Calculated properties

At the HSE06 ΔSCF on r²SCAN geometries level, a defect pair of an oxygen vacancy defect and substitutional lutetium on the hafnium site (VO–LuHf) in m-hafnium(IV) oxide (charge -1, on the O site with 4 Hf at 2.14 to 2.25 Å, atom: Hf with 6 O at 2.05 to 2.23 Å, 2.2 Å from the defect) (remark: such values missed their lab check, which had only other elements; the frozen core may make Hf's shifts 10 to 20% too large) shows a core-level Hf 4f binding-energy shift (relative to the perfect crystal) of -0.98 eV. At the HSE06 ΔSCF on r²SCAN geometries level, a defect pair of substitutional nitrogen on the oxygen site and substitutional hafnium on the yttrium site (NO–HfY) in bixbyite yttrium sesquioxide (charge 0, on the Y site with 6 O at 2.25 to 2.33 Å, atom: Hf with 1 N at 2.03 Å and 5 O at 2.12 to 2.24 Å, part of the defect) (remark: such values missed their lab check, which had only other elements; the frozen core may make Hf's shifts 10 to 20% too large) shows a core-level Hf 4f binding-energy shift (relative to Hf on Y's site at charge +1) of -1.00 eV. At the PBEsol ΔSCF on HSE06 geometries level, a Hf atom (bonded to 5 O at 1.89 to 2.25 Å; 3.3 Å into the amorphous HfO2 from the SiO2/HfO2 interface nearest the channel's lower face) in a stack of HfO2/SiO2/Si(001) structure with nitridation of the SiO2 layer (remark: atoms' shifts narrowly missed their lab check; one small model of the interface; a final state kept from drawing electrons into an empty level; the frozen core made Hf's shifts 21% too large in test molecules) shows a core-level Hf 4f binding-energy shift (relative to the mean line inside the amorphous HfO2) of 0.24 eV, an initial-state part of the Hf 4f shift (relative to the mean line inside the amorphous HfO2) of 0.18 eV and a final-state (screening) part of the Hf 4f shift (relative to the mean line inside the amorphous HfO2) of 0.06 eV.